{"compound": "4H-SiC", "system": "substitutional hydrogen impurity at the carbon site (H_C), 4H structure, H off-center at the quasicubic C site, 1×10²⁰ defects per cm³ in the +1 charge state, ignoring scattering by free carriers", "method": "PBEsol (partly with r2SCAN force constants) + T-matrix and Boltzmann transport", "remark": "the same calculation in r2SCAN missed its lab check on dopants that give free carriers; from a small supercell, whose images affect the defect strongly; rough, as an atom is too loosely held to be harmonic", "average inverse relaxation time for phonon-defect scattering at 2 THz (mass term only) [ns⁻¹]": 0.012, "average inverse relaxation time for phonon-defect scattering at 3 THz (mass term only) [ns⁻¹]": 0.059, "average inverse relaxation time for phonon-defect scattering at 4 THz (mass term only) [ns⁻¹]": 0.18, "average inverse relaxation time for phonon-defect scattering at 6 THz (mass term only) [ns⁻¹]": 0.92, "average inverse relaxation time for phonon-defect scattering at 8 THz (mass term only) [ns⁻¹]": 3.4, "average inverse relaxation time for phonon-defect scattering at 12 THz (mass term only) [ns⁻¹]": 5.7}